Simulation summary

Within r²SCAN+rVV10, a LiBaPt(001) slab (space group P4/nmm, tetragonal) is found to have an electron work function of 2.4 eV.

Within r²SCAN+rVV10, BaTa2O6 (space group P4/mmm) is found to have a volume of 14 Å³/atom.

Within hybrid DFT (HSE06), Ba₃Mg₆Bi₅Sb (space group P3m1, trigonal) is found to have a calculated band gap of 1.2 eV.

Within r²SCAN+rVV10, ZrTiSi (space group I4/mmm, tetragonal) is found to have a volume of 18 Å³/atom.